compound  system  theory  remark  result
amorphous Al2O3 with 7.2 F per nm²  ligand transfer F* + Zn(CH3)2 → CH3* + ZnF(CH3), which hands CH3 to a top Al atom (originally bonded to 2 O and 2 F), 1.11 nm² cell  RPBE//r²SCAN+rVV10  r2SCAN+rVV10 missed its lab check on barriers; a more strongly bound state lies off this path; one patch of a glass that a learned potential made; the surface is metastable, as it has a lower form  highest overall barrier between any state and a later state, with the desorption step counted 0.77 eV
hydroxylated monoclinic HfO2(-111), with 2.3 terminal OH and 2.3 bridging OH per nm²  reaction O-H* + CoCp(CO)2 → O-Co(CO)2* + CpH (first ligand exchange), 1.31 nm² cell  HSE06-D3(BJ)//r²SCAN+rVV10  r2SCAN+rVV10 missed its lab check on barriers; a spin crossing wasn't calculated; the barrier may be largely the molecule's release from another site  energetic span δE, max(Ej − Ei) with state j after state i, desorption included 1.65 eV
fluorine outdiffusion at the palladium (111) surface  the most weakly bound atom of an adsorbed layer of 5.0 F atoms/nm² (3 per cell), with the others left on the surface, from its most stable site 2.15 to 4.3 Å deep to that on the surface  BEEF-vdW on rescaled rev-vdW-DF2 geometries  not checked against measurements; a host atom moved far off its site; the saddle leads to a state with a displaced host atom  overall activation barrier Ea (not ZPE-corrected) 0.54 eV
outward diffusion of N at the Al-terminated Al3Ti(110) surface  the most weakly bound atom of an adsorbed layer of 5.7 N atoms/nm² (4 per cell), with the others left on the surface, from its most stable site up to 2.15 Å deep to that on the surface  BEEF-vdW on rescaled rev-vdW-DF2 geometries  not checked against measurements  overall activation barrier Ea (not ZPE-corrected) 0.26 eV
inward diffusion of P at the Ni/Si-terminated NiSi(111) surface  axes b < a < c, 1.3 P atoms/nm², from its most stable site on the surface to that up to 2.15 Å deep  rev-vdW-DF2  not checked against measurements; the saddle leads to a state with a displaced host atom  overall activation barrier Ea (not ZPE-corrected) 3.44 eV; change in the energy barrier on including zero-point energy 0 eV
inward diffusion of N at the Al-terminated γ-TiAl(110) surface  indices of the four-atom cell, 1.5 N atoms/nm², from its most stable site up to 2.15 Å deep to that 2.15 to 5 Å deep  RPBE on rescaled rev-vdW-DF2 geometries  not checked against measurements  overall activation barrier Ea (not ZPE-corrected) 2.28 eV
H diffusion into the Mo(111) surface  15.5 H/nm² adlayer (8/cell), weakest-bound atom, subsurface ≤ 2.15 Å deep → 2.15–4.3 Å deep, most stable site of each range, rest on the surface  rev-vdW-DF2  not checked against measurements; the saddle leads to a state with another adatom moved  overall activation barrier Ea (not ZPE-corrected) 0.32 eV; change in the energy barrier on including zero-point energy -0.01 eV; pre-exp. factor (300 °C) 1e+13 s⁻¹
amorphous Ta2O5 surface with an OH density of 4.7 nm⁻²  reaction O-H* + O-Hf(NMe2)3* → (O)2Hf(NMe2)2* + HNMe2 (later ligand exchange; following O-H* + Hf(NMe2)4 → O-Hf(NMe2)3* + HNMe2; the grafted Hf is bonded to one O and one OH of the surface), 1.27 nm² slab cell  r²SCAN+rVV10  this method missed its lab check on barriers; one patch of a glass that a learned potential made; the path ends above the lowest product, and the step's own rise may be far lower; the starting surface has a lower form  energetic span δE, max(Ej − Ei) with state j after state i, desorption included 1.82 eV